| formula | symmetry | theory | remark | calculated E$_g$ [eV] |
|---|---|---|---|---|
| RbVO$_8$I$_2$ | P$\bar{1}$ | hybrid DFT (HSE06) | - | 4.25 |
| Pt$_2$RbO$_3$ | R$\bar{3}$m | hybrid DFT (HSE06) | - | 2.16 |
| GdB$_{12}$H$_{12}$ | Cc | hybrid DFT (HSE06) | - | 0.89 |
| EuFrPS$_4$ | P2$_1$/m | hybrid DFT (HSE06) | - | 2.10 |
| K2TiF5 | Pnma | hybrid DFT (HSE06) | - | 3.25 |
| C22H13ClN2 | P-1 | hybrid DFT (HSE06) | - | 2.75 |
| Na3HoTm2S6 | C2/m | DFT (r2SCAN) | 4f levels left out | 2.72 |
| SnLa$_6$Ge$_2$Te$_3$ | C2/m | r2SCAN+rVV10 | - | 0.00 |
| K2PbPuTe4 | P2/m | hybrid DFT (HSE06) | - | 0.09 |
| SnZnLi$_2$ | Fm$\bar{3}$m | hybrid DFT (HSE06) | - | 0.00 |
| kiddcreekite (WSnCu$_6$S$_8$) | - | hybrid DFT (HSE06) | - | 1.60 |
| AgLaBaTeS$_2$ | Cmcm | hybrid DFT (HSE06) | - | 1.89 |